DFT results

CuFeCr4Se4S4 (F-43m, #216) (temperature: 300 K) was studied in r²SCAN, where its lattice thermal conductivity equals 7.2 W/(m K), its isotopically pure lattice thermal conductivity equals 7.3 W/(m K), its lattice thermal conductivity in 100 nm grains equals 3.7 W/(m K), its lattice thermal diffusivity equals 3.6 mm²/s, its isochoric heat capacity equals 1.99 MJ/(m³ K) and its heat capacity weighted anharmonic linewidth percent of frequency equals 1.4.
Within r²SCAN+rVV10, Ba2SrCaTe4 (P2/m, #10) (temperature: 300 K) is found to have a lattice thermal conductivity of 4.5 W/(m K), an isotopically pure lattice thermal conductivity of 4.6 W/(m K), a lattice thermal conductivity in 100 nm grains of 3.0 W/(m K), a lattice thermal diffusivity of 4.3 mm²/s, an isochoric heat capacity of 1.05 MJ/(m³ K) and a heat capacity weighted anharmonic linewidth percent of frequency of 1.3.
Within r²SCAN, NZP-type BaTi4(PO4)6 (temperature: 300 K) is found to have a lattice thermal conductivity of 1.9 W/(m K), an isotopically pure lattice thermal conductivity of 1.9 W/(m K), a lattice thermal conductivity in 100 nm grains of 1.7 W/(m K), a lattice thermal diffusivity of 0.93 mm²/s, an isochoric heat capacity of 2.04 MJ/(m³ K) and a heat capacity weighted anharmonic linewidth percent of frequency of 2.6.
Within r²SCAN+rVV10, MgZrCl6 (P-31c, #163) (temperature: 300 K) is found to have a lattice thermal conductivity (a) of 2.3 W/(m K), a lattice thermal conductivity (b) of 2.3 W/(m K) and a lattice thermal conductivity (c) of 0.66 W/(m K).